Calculated properties

According to r2SCAN+rVV10 with HSE06 band edges, an Au interstitial defect (Auᵢ) in ordered In₀.₇₅Al₀.₂₅As (space group No. 215) (ordered alloy, elemental reference states for all atomic chemical potentials) (remark: a lower state may be missing; not checked against measurements) has a formation energy (EF = Eg/2) of 1.53 eV and a defect charge state q (EF at midgap) of 1 e. According to hybrid DFT (HSE06), Co replacing Al (CoAl) in ordered In₀.₂₅Al₀.₇₅P (space group No. 215) (ordered alloy, elemental reference states for all atomic chemical potentials) (remark: a hybrid suits this metal reservoir poorly; not checked against measurements) has a formation energy (EF = Eg/2) of 1.20 eV, a defect charge state q (EF at midgap) of -1 e, an E_f(q = +1, EF = E_VBM) of 1.90 eV, an E_f(q = 0, EF = E_VBM) of 2.02 eV and an E_f(q = -1, EF = E_VBM) of 2.40 eV. According to rev-vdW-DF2 with HSE06 band edges, K replacing As (KAs) in arsenic triselenide (As₂Se₃) (space group No. 12) (4i lattice site bonded to 3 Se, mean bond length 2.47 Å, formation energies referenced to the elements in their standard phases) (remark: not checked against measurements) has a formation energy (EF = Eg/2) of -1.03 eV and a defect charge state q (EF at midgap) of -2 e. At the hybrid DFT (HSE06) level, B replacing Cd (BCd) in zincblende cadmium telluride (chemical potentials referenced to the elemental phases) (remark: not checked against measurements) shows a formation energy (EF = Eg/2) of 2.93 eV, a defect charge state q (EF at midgap) of 1 e and an E_f(q = +1, EF = E_VBM) of 2.15 eV. At the hybrid DFT (HSE06) level, Li replacing In (LiIn) in ordered In₀.₅Al₀.₅P (space group No. 115) (chemical potentials referenced to the elemental phases) (remark: not checked against measurements) shows a formation energy (EF = Eg/2) of 0.86 eV, a defect charge state q (EF at midgap) of -2 e, an E_f(q = 0, EF = E_VBM) of 2.25 eV, an E_f(q = -1, EF = E_VBM) of 2.53 eV and an E_f(q = -2, EF = E_VBM) of 3.12 eV. At the hybrid DFT (HSE06) level, Br replacing P (BrP) in ordered Ga₀.₂₅Al₀.₇₅P (space group No. 215) (ordered alloy, elemental reference states for all atomic chemical potentials) (remark: not checked against measurements) shows a formation energy (EF = Eg/2) of 1.27 eV, a defect charge state q (EF at midgap) of 2 e, an E_f(q = +2, EF = E_VBM) of -1.03 eV, an E_f(q = +1, EF = E_VBM) of 0.76 eV and an E_f(q = 0, EF = E_VBM) of 2.62 eV. At the rev-vdW-DF2 with HSE06 band edges level, Y on Ga's site in Ga7AlAs8 (space group F-43m) (an ordered alloy, on the 24g site with 4 As neighbours at a mean 2.46 Å, with the pure elements as reservoirs) (remark: not checked against measurements) shows a formation energy (EF = Eg/2) of -0.10 eV and a defect charge state q (EF at midgap) of 0.00 e. At the hybrid DFT (HSE06) level, an Ar interstitial defect (Arᵢ) in cubic cadmium sulfide (space group No. 216) (chemical potentials referenced to the elemental phases) (remark: a lower state may be missing; not checked against measurements) shows a formation energy (EF = Eg/2) of 3.11 eV, a defect charge state q (EF at midgap) of 0.00 e and an E_f(q = 0, EF = E_VBM) of 3.11 eV. At the r2SCAN with HSE06 band edges level, a Mn interstitial defect (Mnᵢ) in zincblende aluminum phosphide (space group No. 216) (chemical potentials referenced to the elemental phases) (remark: a lower state may be missing; not checked against measurements) shows a formation energy (EF = Eg/2) of 1.06 eV and a defect charge state q (EF at midgap) of 2 e. According to rev-vdW-DF2 with HSE06 band edges, a Mn interstitial defect (Mnᵢ) in 3R-molybdenum disulfide (space group No. 160) (chemical potentials referenced to the elemental phases) (remark: a lower state may be missing; not checked against measurements) has a formation energy (EF = Eg/2) of 1.38 eV and a defect charge state q (EF at midgap) of 1 e. According to r2SCAN with HSE06 band edges, Cd replacing Zn (CdZn) in ordered Mg₀.₁₂₅Zn₀.₈₇₅Se (space group No. 216) (ordered alloy, Wyckoff 4b, NN: 4 Se, d_avg = 2.47 Å, Δμi = 0 vs. pure elements) (remark: not checked against measurements) has a formation energy (EF = Eg/2) of 0.24 eV and a defect charge state q (EF at midgap) of 0.00 e. According to rev-vdW-DF2 with HSE06 band edges, Pb replacing Al (PbAl) in rhombohedral aluminum fluoride (chemical potentials referenced to the elemental phases) (remark: not converged with the cell's size; not checked against measurements) has a formation energy (EF = Eg/2) of 8.07 eV and a defect charge state q (EF at midgap) of -1 e. At the rev-vdW-DF2 with HSE06 band edges level, Sc replacing Li (ScLi) in ferroelectric lithium tantalate (chemical potentials referenced to the elemental phases) (remark: not checked against measurements) shows a formation energy (EF = Eg/2) of -4.07 eV and a defect charge state q (EF at midgap) of 2 e. According to rev-vdW-DF2 with HSE06 band edges, Se replacing Sb (SeSb) in ordered AlSb₀.₇₅As₀.₂₅ (space group No. 215) (ordered alloy, elemental reference states for all atomic chemical potentials) (remark: not checked against measurements) has a formation energy (EF = Eg/2) of -0.85 eV and a defect charge state q (EF at midgap) of 1 e. According to rev-vdW-DF2 with HSE06 band edges, vanadium replacing Mg in ordered Mg₀.₂₅Zn₀.₇₅Se (space group No. 215) (ordered alloy, elemental reference states for all atomic chemical potentials) (remark: not checked against measurements) has a formation energy (EF = Eg/2) of 2.04 eV and a defect charge state q (EF at midgap) of 1 e. According to r2SCAN with HSE06 band edges, S replacing As (SAs) in ordered AlSb₀.₁₂₅As₀.₈₇₅ (space group No. 216) (ordered alloy, Wyckoff 24g, coordinated by 4 Al at an average 2.47 Å, chemical potentials set to the elemental phases (all Δμ = 0)) (remark: not checked against measurements) has a formation energy (EF = Eg/2) of -0.52 eV and a defect charge state q (EF at midgap) of 1 e. At the rev-vdW-DF2 with HSE06 band edges level, Gd on Sb's site in BiSbTe3 (space group P2/m) (an ordered alloy, with the pure elements as reservoirs) (remark: an unsure finite-size correction; the guest's 4f shell is frozen; not checked against measurements) shows a formation energy (EF = Eg/2) of -2.96 eV and a defect charge state q (EF at midgap) of 0.00 e. According to r2SCAN+rVV10 with HSE06 band edges, Br on Se's site in Ge4Se3S (space group P-1) (an ordered alloy, on the 2i site with 3 Ge neighbours at a mean 2.56 Å, with the pure elements as reservoirs) (remark: not checked against measurements) has a formation energy (EF = Eg/2) of 0.38 eV and a defect charge state q (EF at midgap) of 1 e. At the r2SCAN with HSE06 band edges level, P replacing O (PO) in rhombohedral barium titanate (chemical potentials referenced to the elemental phases) (remark: an unsure finite-size correction; not checked against measurements) shows a formation energy (EF = Eg/2) of 4.33 eV and a defect charge state q (EF at midgap) of 5 e. At the r2SCAN with HSE06 band edges level, Nb on Al's site in luzonite Ga3AlAs4 (space group P-43m) (an ordered alloy, with the pure elements as reservoirs) (remark: not checked against measurements) shows a formation energy (EF = Eg/2) of 2.02 eV and a defect charge state q (EF at midgap) of 0.00 e. According to hybrid DFT (HSE06), Br replacing Sb (BrSb) in zincblende indium antimonide (space group No. 216) (chemical potentials referenced to the elemental phases) (remark: an unsure finite-size correction; not checked against measurements) has a formation energy (EF = Eg/2) of -0.12 eV, a defect charge state q (EF at midgap) of 2 e and an E_f(q = +2, EF = E_VBM) of -0.48 eV. According to r2SCAN with HSE06 band edges, Nb replacing Al (NbAl) in ordered In₀.₂₅Al₀.₇₅As (space group No. 215) (alloy with ordered site occupancies, growth conditions best suited to forming the defect, μ_Nb − μ_Nb(elemental) = -0.8 eV, μ_Al − μ_Al(elemental) = -0.47 eV) (remark: not checked against measurements) has a formation energy (EF = Eg/2) of 2.36 eV. At the rev-vdW-DF2 with HSE06 band edges level, a K interstitial defect (Kᵢ) in cubic boron arsenide (chemical potentials referenced to the elemental phases) (remark: a lower state may be missing; not checked against measurements) shows a formation energy (EF = Eg/2) of 8.83 eV and a defect charge state q (EF at midgap) of 1 e. According to rev-vdW-DF2 with HSE06 band edges, Ag replacing Te (AgTe) in alpha-tellurium dioxide (space group No. 92) (chemical potentials referenced to the elemental phases) (remark: not checked against measurements) has a formation energy (EF = Eg/2) of 2.81 eV and a defect charge state q (EF at midgap) of -2 e.